According to DFT-r2SCAN, BaRuAl3 (Pm-3m) has an average partial charge on barium by Bader partitioning of 1.00 e, an average partial charge on ruthenium by Bader partitioning of -4.55 e and an average partial charge on aluminum by Bader partitioning of 1.18 e. At the r2SCAN+rVV10 level, Fr3Cu2Cl6 (I4/mmm) shows an average partial charge on francium by Bader partitioning of 0.87 e, an average partial charge on copper by Bader partitioning of 0.84 e and an average partial charge on chlorine by Bader partitioning of -0.72 e. According to DFT-r2SCAN, LiDyO2 (Pnma) has an average partial charge on lithium by Bader partitioning of 0.88 e, an average partial charge on dysprosium by Bader partitioning of 2.14 e and an average partial charge on oxygen by Bader partitioning of -1.51 e. According to r2SCAN+rVV10, C3H4AgN3 (Pna2_1) has an average partial charge on silver by Bader partitioning of 0.59 e, an average partial charge on carbon by Bader partitioning of 0.71 e, an average partial charge on nitrogen by Bader partitioning of -0.97 e and an average partial charge on hydrogen by Bader partitioning of 0.04 e. At the DFT-r2SCAN level, Sc2NiZn (P4/mmm) shows an average partial charge on scandium by Bader partitioning of 1.47 e, an average partial charge on nickel by Bader partitioning of -1.68 e and an average partial charge on zinc by Bader partitioning of -1.26 e. According to r2SCAN+rVV10, C4H10N4O6 (P2_1/c) has an average partial charge on carbon by Bader partitioning of 1.90 e, an average partial charge on hydrogen by Bader partitioning of 0.53 e, an average partial charge on oxygen by Bader partitioning of -1.26 e and an average partial charge on nitrogen by Bader partitioning of -1.33 e. According to DFT-r2SCAN, Zr2WZn (P4/mmm) has an average partial charge on zirconium by Bader partitioning of 1.19 e, an average partial charge on tungsten by Bader partitioning of -1.41 e and an average partial charge on zinc by Bader partitioning of -0.98 e. At the r2SCAN+U level, YNi4Au3O12 (Im-3) shows an average partial charge on yttrium by Bader partitioning of 2.29 e, an average partial charge on nickel by Bader partitioning of 1.46 e, an average partial charge on gold by Bader partitioning of 1.27 e and an average partial charge on oxygen by Bader partitioning of -0.99 e. At the DFT-r2SCAN level, U2Co3Ge (P6_3/mmc) shows an average partial charge on uranium by Bader partitioning of 0.91 e, an average partial charge on cobalt by Bader partitioning of -0.47 e and an average partial charge on germanium by Bader partitioning of -0.41 e. At the r2SCAN+rVV10 level, C18H12CrN3O2 (P-1) shows an average partial charge on nitrogen by Bader partitioning of -1.15 e, an average partial charge on hydrogen by Bader partitioning of 0.08 e, an average partial charge on chromium by Bader partitioning of 1.81 e, an average partial charge on carbon by Bader partitioning of 0.17 e and an average partial charge on oxygen by Bader partitioning of -1.20 e. At the DFT-r2SCAN level, AgAsSeO6 (P312) shows an average partial charge on silver by Bader partitioning of 0.82 e, an average partial charge on arsenic by Bader partitioning of 2.84 e, an average partial charge on selenium by Bader partitioning of 2.84 e and an average partial charge on oxygen by Bader partitioning of -1.08 e. At the r2SCAN+U+rVV10 level, K3VCl7 (Cm) shows an average partial charge on potassium by Bader partitioning of 0.87 e, an average partial charge on vanadium by Bader partitioning of 1.95 e and an average partial charge on chlorine by Bader partitioning of -0.65 e. According to DFT-r2SCAN, LaGd3S6 (P2_1/m) has an average partial charge on lanthanum by Bader partitioning of 1.94 e, an average partial charge on gadolinium by Bader partitioning of 1.95 e and an average partial charge on sulfur by Bader partitioning of -1.30 e. At the DFT-r2SCAN level, GdY3V4O16 (C222) shows an average partial charge on gadolinium by Bader partitioning of 2.25 e, an average partial charge on yttrium by Bader partitioning of 2.32 e, an average partial charge on vanadium by Bader partitioning of 2.27 e and an average partial charge on oxygen by Bader partitioning of -1.14 e. At the DFT-r2SCAN level, SrMg3Rh (Pm-3m) shows an average partial charge on strontium by Bader partitioning of 1.28 e, an average partial charge on magnesium by Bader partitioning of 1.17 e and an average partial charge on rhodium by Bader partitioning of -4.79 e. At the DFT-r2SCAN level, V5Sb (Cmmm) shows an average partial charge on vanadium by Bader partitioning of 0.24 e and an average partial charge on antimony by Bader partitioning of -1.18 e. According to r2SCAN+rVV10, GdH2Cl (R-3m) has an average partial charge on gadolinium by Bader partitioning of 1.92 e, an average partial charge on hydrogen by Bader partitioning of -0.61 e and an average partial charge on chlorine by Bader partitioning of -0.70 e. According to DFT-r2SCAN, BaSrNi4Si2 (P-6m2) has an average partial charge on barium by Bader partitioning of 1.16 e, an average partial charge on strontium by Bader partitioning of 1.35 e, an average partial charge on nickel by Bader partitioning of -0.53 e and an average partial charge on silicon by Bader partitioning of -0.19 e. At the DFT-r2SCAN level, Dy3FeGaS7 (P6_3) shows an average partial charge on dysprosium by Bader partitioning of 1.99 e, an average partial charge on iron by Bader partitioning of 1.07 e, an average partial charge on gallium by Bader partitioning of 1.32 e and an average partial charge on sulfur by Bader partitioning of -1.19 e. According to DFT-r2SCAN, NbNiCu (P-6m2) has an average partial charge on niobium by Bader partitioning of 0.99 e, an average partial charge on nickel by Bader partitioning of -0.57 e and an average partial charge on copper by Bader partitioning of -0.41 e. At the DFT-r2SCAN level, Cd3GeO5 (P4/nmm) shows an average partial charge on cadmium by Bader partitioning of 1.30 e, an average partial charge on germanium by Bader partitioning of 2.42 e and an average partial charge on oxygen by Bader partitioning of -1.27 e. At the DFT-r2SCAN level, Sc3Ti2TaN6 (C2/m) shows an average partial charge on scandium by Bader partitioning of 1.77 e, an average partial charge on titanium by Bader partitioning of 1.85 e, an average partial charge on tantalum by Bader partitioning of 2.25 e and an average partial charge on nitrogen by Bader partitioning of -1.88 e. At the DFT-r2SCAN level, CsCl-type RhIn (Pm-3m) shows an average partial charge on rhodium by Bader partitioning of -0.69 e and an average partial charge on indium by Bader partitioning of 0.69 e. At the DFT-r2SCAN level, CaLaNiAu (Amm2) shows an average partial charge on calcium by Bader partitioning of 1.35 e, an average partial charge on lanthanum by Bader partitioning of 1.28 e, an average partial charge on nickel by Bader partitioning of -1.09 e and an average partial charge on gold by Bader partitioning of -1.54 e. According to DFT-r2SCAN, Nb2Ni9Au (P4/mmm) has an average partial charge on niobium by Bader partitioning of 1.28 e, an average partial charge on nickel by Bader partitioning of -0.22 e and an average partial charge on gold by Bader partitioning of -0.56 e. According to r2SCAN+rVV10, C18H15Cl2N3O2 (P-1) has an average partial charge on carbon by Bader partitioning of 0.18 e, an average partial charge on hydrogen by Bader partitioning of 0.11 e, an average partial charge on oxygen by Bader partitioning of -1.02 e, an average partial charge on nitrogen by Bader partitioning of -0.80 e and an average partial charge on chlorine by Bader partitioning of -0.23 e. According to r2SCAN+rVV10, Cs3Pb2Cl7 (I4/mmm) has an average partial charge on cesium by Bader partitioning of 0.89 e, an average partial charge on lead by Bader partitioning of 1.31 e and an average partial charge on chlorine by Bader partitioning of -0.75 e. According to DFT-r2SCAN, Sr5B4TeO14 (P4/mnc) has an average partial charge on strontium by Bader partitioning of 1.66 e, an average partial charge on boron by Bader partitioning of 2.40 e, an average partial charge on tellurium by Bader partitioning of 3.41 e and an average partial charge on oxygen by Bader partitioning of -1.52 e. According to DFT-r2SCAN, Co2PdPt8 (C2/m) has an average partial charge on cobalt by Bader partitioning of 0.72 e, an average partial charge on palladium by Bader partitioning of 0.14 e and an average partial charge on platinum by Bader partitioning of -0.20 e. According to DFT-r2SCAN, CsCl-type NdTl has an average partial charge on neodymium by Bader partitioning of 1.23 e and an average partial charge on thallium by Bader partitioning of -1.23 e. According to r2SCAN+rVV10, C8H7BrO4 (P2_1/c) has an average partial charge on carbon by Bader partitioning of 0.51 e, an average partial charge on hydrogen by Bader partitioning of 0.08 e, an average partial charge on oxygen by Bader partitioning of -1.18 e and an average partial charge on bromine by Bader partitioning of 0.05 e. At the DFT-r2SCAN level, Co3InGe2 (P6/mmm) shows an average partial charge on cobalt by Bader partitioning of -0.17 e, an average partial charge on indium by Bader partitioning of 0.45 e and an average partial charge on germanium by Bader partitioning of 0.02 e.